First-principles data

r²SCAN-L gives TiRhAl2 in I4/mmm (at 4.5 GPa) a density of states within about 0.2 eV of the Fermi level of 0.757 states/eV per atom, a mean Fermi velocity of 2.396 10⁵ m/s, a spin polarisation near the Fermi level of 80.84 % and a largest spin moment on one atom of 0.927 μB.
HLE17 gives Al$_5$N$_2$As$_2$Sb in R3m, #160 a density of states within about 0.2 eV of the Fermi level of 0.098 states/eV per atom.
r²SCAN+SOC gives the Au-Ag-Zn compound Au$_2$AgZn in P4/mmm, #123 (at 9 GPa) a density of states within about 0.2 eV of the Fermi level of 0.258 states/eV per atom and a mean Fermi velocity of 10.68 10⁵ m/s.
HSE06 predicts that C15 NbCr$_2$ (-0.8% uniaxial strain along [001]) has a density of states within about 0.2 eV of the Fermi level of 0.574 states/eV per atom, an energy relative to the unstrained cell of 0.225 meV/atom and a uniaxial stress, positive in tension of -0.439 GPa.
vdW-DF gives the Cr-Ir compound CrIr$_3$ in Pm$\bar{3}$m, #221 (+3% uniaxial strain along [111]) a density of states within about 0.2 eV of the Fermi level of 0.819 states/eV per atom, a mean Fermi velocity of 5.218 10⁵ m/s, a spin polarisation near the Fermi level of 38.71 %, a largest spin moment on one atom of 2.010 μB, an energy relative to the unstrained cell of 19.77 meV/atom and a uniaxial stress, positive in tension of 13.91 GPa.
LDA gives Zr$_3$S$_4$Te$_2$ in P$\bar{3}$m1, #164 (at 6 GPa) a density of states within about 0.2 eV of the Fermi level of 0.289 states/eV per atom.
r2SCAN gives In$_2$Ga$_3$As$_3$Bi$_2$ in R3m, #160 a density of states within about 0.2 eV of the Fermi level of 0.105 states/eV per atom.
LDA gives the Ba-Mg-Au compound BaMgAu in P4/nmm, #129 a density of states within about 0.2 eV of the Fermi level of 0.712 states/eV per atom.